First-principles data

Crystal; System; Method; Density of states within about 0.4 eV of the Fermi level [states/eV per atom]
Ti2InN MAX phase; palladium substituting for indium (PdIn), 1 in 8; SOGGA11; 0.561